Calculated properties

Task: estimate the r2SCAN result for a Ga atom (bonded to 4 O; 1.80 Å from the defect) at an O vacancy (charge +2; the missing O was bonded to 2 In and 1 Ga; nearest metals Ga at 1.8 Å, In at 2.0 Å, In at 2.5 Å, In at 3.4 Å and Zn at 3.5 Å) in amorphous In-Ga-Zn oxide (In:Ga:Zn = 3:1:1) (remark: not checked against measurements; a learned potential made the glass; includes a lasting rearrangement of the glass; without the cell's charged background, about 0.2 eV higher per unit of positive charge; with the core hole its sign may differ).
Answer: initial-state Ga 1s core-level binding energy shift relative to the Ga average in the defect-free film 0.55 eV and Ga 1s binding energy shift in the initial-state approximation, relative to the same atom without the defect 0.37 eV

Q: What does PBEsol give for tetragonal P42/nmc Hf0.5Zr0.5O2 with Gd substituting 12.5% of the cation sites and charge-compensating vacancies on 3.12% of the O sites (epitaxial constraint: polar phase (111), biaxial strain -2%, orientation of lowest energy for this phase, 1 SQS, Hf14Zr14Gd4O62) (remark: the same calculation in r2SCAN+rVV10 missed its lab check; the tetragonal cell is distorted, and is tetragonal only on average; nearer to cubic than to tetragonal)?
A: The ΔE relative to the polar Pca2_1 film is -36.0 meV per formula unit.

Q: What does PBEsol give for the band of the rock of NH2 bonded to Si (the higher in wavenumber of 2 such; one mode per cell) at the reacting site after the step N-H* + HfCp(NMe2)3 → N-Hf(C5H5)(NMe2)2* + HNMe2 on β-Si3N4(0001) with 6.0 NH2/nm² and 6.0 NH/nm² (slab model with a cell area of 1.5 nm²) (remark: not checked against measurements; the product may have lower forms; rough, from few k-points)?
A: The in-plane infrared intensity I_x + I_y per cell is 86 km/mol.

Q: What does HSE06 give for a near-interface Si vacancy in SiO2/Si0.75Ge0.25(001) with the Si0.75Ge0.25 strained to match Si (depth in Si0.75Ge0.25 = 3.5 Å relative to interface 1, first-shell neighbours 1×Ge, 3×Si) (remark: one site in one model; one charge is only metastable; the defect moves or rebonds away from this site; a nearby site is lower; a lower state of another sort isn't counted; includes a wider rearrangement of the stack; this method missed its lab check)?
A: The E_t − E_v (+2/0), Si0.75Ge0.25 is -0.19 eV, the E_c − E(+2/0), Si0.75Ge0.25 is 1.10 eV, the +2/0 CTL referenced to the VBM of amorphous SiO2 is 3.54 eV and the thermodynamic transition level (+2/0), energy below the conduction band minimum of amorphous SiO2 is 3.93 eV.

Task: estimate the r²SCAN on r²SCAN+rVV10 geometries result for a C atom (bonded to H and 2 C, and to Ga of the surface) of intact adsorbed hexafluoroacetylacetone (enol) on bare GaN(10-10) (coverage 1.01 per nm²) (remark: at best metastable, as a reacted form is lower).
Answer: ground-state Bader charge of C -0.22 e, q_Bader(C) with the core hole (hole charge included) -1.22 e and ΔN_Bader of the adsorbate (core-hole state minus ground state, overestimates charge transfer) 0.37

Q: What does harmonic transition-state theory on RPBE//rev-vdW-DF2 give for the reaction Rh(acac)(cod)* → Rh(acac)* + cod* on Rh(111) precovered with 4.5 C2H5 per nm² (1.57 nm² cell, acac: acetylacetonate, cod: 1,5-cyclooctadiene) (remark: may be too fast, as any rise to the separated fragments isn't counted; the reactant is unbound in this method, so this means little)?
A: The base-10 logarithm of the forward reaction rate constant in s⁻¹ at 200 °C is -22.6, the base-10 logarithm of the forward reaction rate constant in s⁻¹ at 300 °C is -16.3 and the base-10 logarithm of the forward reaction rate constant in s⁻¹ at 400 °C is -11.9.

Q: What does HISS give for an N-vacancy center plus extra Cl in the near-interface region of the Si2N2O/Si(001) structure (d_int = 0.2 Å (in Si, from interface #1)) (remark: one site in one model; the defect moves or rebonds away from this site; not checked against measurements)?
A: The binding energy of Cl relative to a free Cl atom (positive if bound), charge state +1 before and after binding is 2.07 eV, the E_b vs. free Cl atom (E_F = E_V of Si, positive if bound) is 2.50 eV and the binding energy referenced to a single Cl atom in vacuum (Fermi level midway between the Si VBM and CBM, positive for exothermic binding) is 2.07 eV.

Task: estimate the r2SCAN result for a Ga atom (bonded to 5 O; to 4 O without the defect; 3.71 Å from the defect) at an O vacancy with one H 2.1 Å away (charge +1; as H on metal; the missing O was bonded to 3 Ga; the metals nearest to the vacant site are Ga at 1.9 Å, Ga at 2.2 Å, Ga at 2.4 Å, Zn at 2.6 Å and Zn at 2.7 Å) in amorphous Ga-Zn oxide (Ga:Zn = 1:2) (remark: such values missed their lab check; a learned potential made the glass).
Answer: ⁷¹Ga NMR quadrupolar coupling parameter C_Q -21.9 MHz and electric-field-gradient (EFG) asymmetry η 0.60

Task: estimate the LAK on r²SCAN geometries result for an O atom (bonded to 3 In and 1 Ga; 2.83 Å from the defect) at interstitial H (charge -1; as a hydroxyl; nearest metals In at 2.6 Å, In at 2.6 Å, Ga at 2.7 Å, In at 2.7 Å and Ga at 3.0 Å) in amorphous oxide with a metal composition of In:Ga:Zn = 3:2:1 (remark: such values missed their lab check; a learned potential made the glass; it may ionize in a larger cell; metals trap two of the electrons, and in HSE06 such forms are almost never as stable as charge +1).
Answer: electric quadrupole coupling constant C_Q of the O-17 nucleus 1.86 MHz

Task: estimate the PBEsol result for interstitial S at the 1/2⟨110⟩ 60° dislocation in Pt (space group Fm-3m) (Burgers vector 1/2⟨110⟩, line along ⟨110⟩, glide plane (111), one defect per 8.3 Å of line).
Answer: shortest interatomic distance to S in the bulk crystal 2.18 Å and Löwdin partial charge of S in bulk material 0.36 e

Task: estimate the HSE06 ΔSCF on r²SCAN+rVV10 geometries result for an F atom (bonded to C; one of 2 alike) of intact adsorbed CHF3 on bare m-HfO2(-111) surface (surface concentration Γ = 0.76 nm⁻²) (remark: not checked against measurements).
Answer: ΔBE(F 1s) vs. F bonded to C in CHF3(g) -0.37 eV

Q: What does PBEsol give for diffusion of N along the Σ11 (113)[1-10] symmetric tilt GB in fcc Ir (remark: the same calculation in r2SCAN missed its lab check)?
A: The nitrogen interstitial migration energy in the [1-10] direction is 1.04 eV and the nitrogen interstitial migration energy in the [33-2] direction is 1.54 eV.

Q: What does HSE06 ΔSCF on r²SCAN+rVV10 geometries give for an O atom (in O3Ru; bonded to Ru, and to Si of the surface) of reacted RuO4 (split into ORu (on Ge and Si), 2 × O (on Ge and Si) and O (on Si)) on bare Si0.5Ge0.5(100) in the p(2×2) buckled-dimer reconstruction (surface concentration Γ = 0.82 nm⁻²) (remark: not checked against measurements; one random arrangement of the alloy; other products may be lower)?
A: The ΔBE(O 1s) vs. O bonded to Ru in RuO4(g) is -5.51 eV.

Q: What does LAK ΔSCF on r²SCAN geometries give for an O atom (neighbours Ga at 1.82 Å (which has 4 O), Ga at 1.84 Å (5 O), Ga at 2.31 Å (5 O); 3.41 Å from the defect) at an O vacancy holding one H (charge +1; as H on metal; the missing O was bonded to 3 Ga; nearest metals Ga at 1.6 Å, Ga at 1.9 Å, Ga at 2.3 Å, Ga at 3.2 Å and Ga at 3.6 Å) in non-crystalline Ga-Zn oxide of metal composition Ga:Zn = 5:1 (remark: not checked against measurements; a learned potential made the glass; includes a lasting rearrangement of the glass; without the cell's charged background, about 0.2 eV higher per unit of positive charge)?
A: The oxygen 1s core-level binding energy minus its mean value in the film without defects is -0.67 eV.

Q: What does r2SCAN give for polar orthorhombic (Pca21) ZrO2 with Sc on 6.25% of the cation sites and W on 3.12% of the cation sites (stress-free, Zr29Sc2WO64 SQS supercell, one configuration) (remark: not checked against measurements)?
A: The calculated band gap E_g (counting any defect levels) is 3.0 eV.

Q: What does RPBE//rev-vdW-DF2 give for SiH2SiH2 at Ni-terminated Ni2Si(100) (δ phase, b < a < c axis convention) precovered by 2.9 PF3 per nm² (periodic surface cell of 1.05 square nanometres) (remark: the same calculation in rev-vdW-DF2 missed its lab check on clean surfaces; the layer rearranges into a higher form than its reference, and a lower one may exist)?
A: The ΔE_form (ref. SiH4(g) and H2(g)) is -1.16 eV and the change in adsorption energy relative to the clean surface (positive = weaker binding) is 0.52 eV.